Within r2SCAN, the point defect Ru_In in cubic indium(III) oxide (minimum-energy configuration at every charge state) (remark: the supercell may bias an open shell's anisotropy; not checked against measurements) is found to have a dE_f/dε for biaxial strain in the (001) plane, tension positive, q = 0 of 54 meV/%, a dE_f/dε for uniaxial stress ∥ [110] (ε > 0 in tension, q = 0, min. over orientations) of 12 meV/% and a dE_f/dε for uniaxial stress ∥ [110] (ε > 0 in tension, q = 0, max. over orientations) of 25 meV/%.
The point defect Bi_Si in alpha-quartz silica in P3221, trigonal (minimum-energy configuration at every charge state) was studied in r2SCAN (remark: the supercell may bias an open shell's anisotropy; not checked against measurements), where its dE_f/dε for biaxial strain in the (001) plane, tension positive, q = 0 equals -79 meV/%, its dE_f/dε for uniaxial stress ∥ [100] (ε > 0 in tension, q = 0, min. over orientations) equals -60 meV/% and its dE_f/dε for uniaxial stress ∥ [100] (ε > 0 in tension, q = 0, max. over orientations) equals 13 meV/%.
Te on O's site in monoclinic HfO2 in P21/c (in its lowest form at each charge) was studied in DD-r2SCAN (remark: the supercell may bias an open shell's anisotropy; not checked against measurements), where its formation energy shift per percent of tensile biaxial (001) strain, q = -1, at EF = EV equals -495 meV/% and its strain coefficient of the formation energy for uniaxial stress along [100], tension positive, charge state q = -1, EF = VBM equals -143 meV/%.
Within DD-r2SCAN, the point defect S_O in periclase (magnesium oxide) (minimum-energy configuration at every charge state) (remark: the supercell may bias an open shell's anisotropy; not checked against measurements) is found to have a lower bound over defect orientations of the formation energy change per unit tensile biaxial strain in the (001) plane, charge +1, Fermi level at VBM of -253 meV/%, an upper bound over defect orientations of the formation energy change per unit tensile biaxial strain in the (001) plane, charge +1, Fermi level at VBM of -248 meV/%, a lowest slope of formation energy vs. tensile strain among defect orientations, uniaxial stress along [110], charge +1, Fermi level at the valence band maximum of -170 meV/% and a formation energy change per unit tensile strain under [110] uniaxial stress, highest value over orientations, q = +1, EF at the valence band maximum of -62 meV/%.
The (Cl_O + H_i) complex in cuprite copper(I) oxide (minimum-energy configuration at every charge state) was studied in DD-r2SCAN (remark: the supercell may bias an open shell's anisotropy; not checked against measurements), where its lower bound over defect orientations of the formation energy change per unit tensile biaxial strain in the (001) plane, charge +1, Fermi level at VBM equals -31 meV/%, its upper bound over defect orientations of the formation energy change per unit tensile biaxial strain in the (001) plane, charge +1, Fermi level at VBM equals 13 meV/%, its lowest slope of formation energy vs. tensile strain among defect orientations, uniaxial stress along [110], charge +1, Fermi level at the valence band maximum equals -36 meV/% and its formation energy change per unit tensile strain under [110] uniaxial stress, highest value over orientations, q = +1, EF at the valence band maximum equals 20 meV/%.
Within HSE06, the (V_Zn + V_Zn) complex in IGZO in P2/m, monoclinic (ordered cation distribution, stable (not metastable) configuration for each charge state) (remark: the supercell may bias an open shell's anisotropy; not checked against measurements) is found to have a formation energy shift per percent of tensile biaxial (001) strain, q = -1, at EF = EV of -195 meV/% and a strain coefficient of the formation energy for uniaxial stress along [100], tension positive, charge state q = -1, EF = VBM of -65 meV/%.
The point defect V_O in cassiterite (tin dioxide) (minimum-energy configuration at every charge state) was studied in r2SCAN (remark: the supercell may bias an open shell's anisotropy; not checked against measurements), where its formation energy shift per percent of tensile biaxial (001) strain, q = +1, at EF = EV equals -6 meV/% and its strain coefficient of the formation energy for uniaxial stress along [100], tension positive, charge state q = +1, EF = VBM equals -1 meV/%.
Fe on Ti's site in anatase TiO2 in I41/amd (in its lowest form at each charge) was studied in HSE06 (remark: the supercell may bias an open shell's anisotropy; not checked against measurements), where its formation energy shift per percent of tensile biaxial (001) strain, q = -2, at EF = EV equals -184 meV/% and its strain coefficient of the formation energy for uniaxial stress along [100], tension positive, charge state q = -2, EF = VBM equals -73 meV/%.
The point defect V_Y in C-type yttria (minimum-energy configuration at every charge state) was studied in DD-r2SCAN (remark: the supercell may bias an open shell's anisotropy; not checked against measurements), where its biaxial strain coefficient of the defect formation energy ((001) plane, tensile positive), lowest value over all orientations, charge state 0 equals -91 meV/%, its upper bound over defect orientations of the formation energy change per unit tensile biaxial strain in the (001) plane, defect charge 0 equals 15 meV/%, its dE_f/dε for uniaxial stress ∥ [110] (ε > 0 in tension, q = 0, min. over orientations) equals -75 meV/% and its dE_f/dε for uniaxial stress ∥ [110] (ε > 0 in tension, q = 0, max. over orientations) equals 88 meV/%.
A vacancy of N next to a vacancy of Si in Si2N2O in Cmc21 (in its lowest form at each charge) was studied in DD-r2SCAN (remark: the supercell may bias an open shell's anisotropy; not checked against measurements), where its dE_f/dε for biaxial strain in the (001) plane, tension positive, q = 0 equals -26 meV/% and its dE_f/dε (uniaxial stress ∥ [100], tensile ε > 0, q = 0) equals -76 meV/%.
The (O_F + V_Ca) complex in alpha-calcium fluoride (minimum-energy configuration at every charge state) was studied in HSE06 (remark: the supercell may bias an open shell's anisotropy; not checked against measurements), where its lower bound over defect orientations of the formation energy change per unit tensile biaxial strain in the (001) plane, charge -2, Fermi level at VBM equals -161 meV/%, its upper bound over defect orientations of the formation energy change per unit tensile biaxial strain in the (001) plane, charge -2, Fermi level at VBM equals -160 meV/%, its lowest slope of formation energy vs. tensile strain among defect orientations, uniaxial stress along [110], charge -2, Fermi level at the valence band maximum equals -43 meV/% and its formation energy change per unit tensile strain under [110] uniaxial stress, highest value over orientations, q = -2, EF at the valence band maximum equals -40 meV/%.
Within HSE06, interstitial O in β-Si3N4 in P63/m (in its lowest form at each charge) (remark: the supercell may bias an open shell's anisotropy; not checked against measurements) is found to have a formation energy shift per percent of tensile biaxial (001) strain, q = +1, at EF = EV of -383 meV/%, a lowest slope of formation energy vs. tensile strain among defect orientations, uniaxial stress along [100], charge +1, Fermi level at the valence band maximum of -165 meV/% and a formation energy change per unit tensile strain under [100] uniaxial stress, highest value over orientations, q = +1, EF at the valence band maximum of -47 meV/%.
Within r2SCAN, the (Li_Ga + Li_Ga) complex in monoclinic gallium(III) oxide (minimum-energy configuration at every charge state) (remark: the pair may not be bound; the supercell may bias an open shell's anisotropy; not checked against measurements) is found to have a formation energy shift per percent of tensile biaxial (001) strain, q = -3, at EF = EV of -97 meV/% and a strain coefficient of the formation energy for uniaxial stress along [100], tension positive, charge state q = -3, EF = VBM of -32 meV/%.
The (Ge_Al + H_i) complex in sapphire (aluminum oxide) (minimum-energy configuration at every charge state) was studied in HSE06 (remark: the supercell may bias an open shell's anisotropy; not checked against measurements), where its formation energy shift per percent of tensile biaxial (001) strain, q = -1, at EF = EV equals -465 meV/% and its strain coefficient of the formation energy for uniaxial stress along [100], tension positive, charge state q = -1, EF = VBM equals -163 meV/%.
Within r2SCAN, the point defect Co_Zr in m-zirconium dioxide (minimum-energy configuration at every charge state) (remark: the supercell may bias an open shell's anisotropy; not checked against measurements) is found to have a formation energy shift per percent of tensile biaxial (001) strain, q = -1, at EF = EV of 63 meV/% and a strain coefficient of the formation energy for uniaxial stress along [100], tension positive, charge state q = -1, EF = VBM of -14 meV/%.
Within HSEsol, the (As_Ge + V_Ge) complex in rutile germania (minimum-energy configuration at every charge state) (remark: the supercell may bias an open shell's anisotropy; not checked against measurements) is found to have a formation energy shift per percent of tensile biaxial (001) strain, q = -2, at EF = EV of -159 meV/%, a lowest slope of formation energy vs. tensile strain among defect orientations, uniaxial stress along [100], charge -2, Fermi level at the valence band maximum of -54 meV/% and a formation energy change per unit tensile strain under [100] uniaxial stress, highest value over orientations, q = -2, EF at the valence band maximum of -29 meV/%.
Within HSE06, the point defect Cr_Hf in ordered Hf0.5Zr0.5O2 in Pc, monoclinic (ordered alloy, ground-state structure in each charge state) (remark: the supercell may bias an open shell's anisotropy; not checked against measurements) is found to have a formation energy shift per percent of tensile biaxial (001) strain, q = -1, at EF = EV of 31 meV/% and a strain coefficient of the formation energy for uniaxial stress along [100], tension positive, charge state q = -1, EF = VBM of 11 meV/%.
The (H_i + O_i) complex in A-type lanthana (minimum-energy configuration at every charge state) was studied in r2SCAN (remark: the same atoms are lower as another defect; the pair may not be bound; the supercell may bias an open shell's anisotropy; not checked against measurements), where its formation energy shift per percent of tensile biaxial (001) strain, q = +2, at EF = EV equals -105 meV/%, its lowest slope of formation energy vs. tensile strain among defect orientations, uniaxial stress along [100], charge +2, Fermi level at the valence band maximum equals -42 meV/% and its formation energy change per unit tensile strain under [100] uniaxial stress, highest value over orientations, q = +2, EF at the valence band maximum equals -1 meV/%.
Within HSE06, the (P_Si + V_Si) complex in hafnium silicate in I41/amd, tetragonal (minimum-energy configuration at every charge state) (remark: the supercell may bias an open shell's anisotropy; not checked against measurements) is found to have a dE_f/dε for biaxial strain in the (001) plane, tension positive, q = 0 of -117 meV/%, a dE_f/dε for uniaxial stress ∥ [100] (ε > 0 in tension, q = 0, min. over orientations) of -65 meV/% and a dE_f/dε for uniaxial stress ∥ [100] (ε > 0 in tension, q = 0, max. over orientations) of -46 meV/%.